Calculated properties

Formula & Symmetry & System & Method & Remark & Result \\
\hline
PrMo2Si2C & P4/mmm & -1.5% biaxial strain in the (001) plane & PBEsol+DMFT & 4f levels left out & theoretical band gap 0.00 eV \\
ordered Mg$_{1.5}$Zn$_{0.5}$Cu & No. 65 & - & DFT (r2SCAN) & - & crystallographic density D$_{x}$ 4.656 g/cm^3; mean NN distance 2.708 Å; cell length a 4.498 Å; b 13.47 Å; cell length c 3.125 Å; average distance from the Cu site to its 14 nearest neighbors 2.914 Å \\